First-principles data

N12 predicts that AgCuIn2Te4 (I-42m) has a computed VBM–CBM gap of 0.00 eV.

LDA gives rhombohedral ordered PbS0.6Se0.4 (R-3m, rhombohedral) (-3% uniaxial strain parallel to [0001]) a computed VBM–CBM gap of 0.00 eV.